{"compound": "MgZnO2", "space_group": "R3m", "system": "+3.6% biaxial strain in the (10-10) plane", "method": "HSE06", "calculated bandgap [eV]": 2.99, "measured": "Mg0.5Zn0.5O (alloy): band gap 4.5 eV (film, metastable solid solution)"}
{"compound": "half-Heusler SnAuSc", "system": "-2% strain applied along the [001] axis", "method": "HSE06", "calculated minimum direct band gap [eV]": 1.655}
{"compound": "AlY₃GeO₈", "space_group": "No. 8", "method": "MACE-MPA-0+D3(BJ) (machine-learned potential)", "volume [Å^3/atom]": 13.1}
{"compound": "RhYH₆", "space_group": "No. 166", "method": "TASK", "hole eff. mass (directional harmonic avg.) [mₑ]": 0.282}
{"compound": "FeAsS₄", "space_group": "No. 12", "method": "r²SCAN", "remark": "not the ground state", "total magnetic moment per atom [μB/atom]": 0.17}
{"compound": "L12 PtNi3", "space_group": "Pm-3m", "system": "+2% biaxial strain in the (110) plane", "method": "r²SCAN", "lowest optical-branch frequency at the BZ center (negative for an imaginary mode) [cm^-1]": 142.4}
{"compound": "In2AlN3", "space_group": "I-4m2", "system": "+1.5% biaxial strain in the (001) plane", "method": "PET-OMat-S (machine-learned potential)", "strain energy Es [meV/atom]": 3.333, "⟨σ∥⟩ (tension positive) [GPa]": 2.519}
{"compound": "Cr₁₀WRe", "space_group": "No. 12", "method": "r²SCAN", "remark": "doubtful", "mean interatomic distance between tungsten and its 8 nearest neighbouring atoms [Å]": 2.574, "mean interatomic distance between rhenium and its 8 nearest neighbouring atoms [Å]": 2.572}